First-principles data

| formula | system | theory | remark | total electron-impact ionization cross section at 15 eV [Å²] | total electron-impact ionization cross section at 20 eV [Å²] | total electron-impact ionization cross section at 30 eV [Å²] | total electron-impact ionization cross section at 50 eV [Å²] | total electron-impact ionization cross section at 70 eV [Å²] | total electron-impact ionization cross section at 100 eV [Å²] |
|---|---|---|---|---|---|---|---|---|---|
| gaseous CH2FO | name: fluoromethoxy radical | binary-encounter-Bethe (BEB) theory on G0W0 levels//ωB97X-D3(BJ) | not checked against measurements | 0.163 | 0.908 | 2.52 | 4.24 | 4.90 | 5.14 |
| gaseous SbOF3 | name: trifluorooxoantimony | binary-encounter-Bethe (BEB) theory on G0W0 levels//ωB97X-D3(BJ) | not checked against measurements | 0.283 | 1.44 | 3.96 | 6.65 | 7.72 | 8.15 |